Simulation summary

| compound | symmetry | case | functional | remark | mean electron mass [electron masses] |
|---|---|---|---|---|---|
| ordered W₀.₅Mo₀.₅S₁.₅Te₀.₅ | P3m1, No. 156 | shear strain of +2.25% between the [1-100] and [0001] directions | PBE+D3(BJ) | doubtful | 0.56 |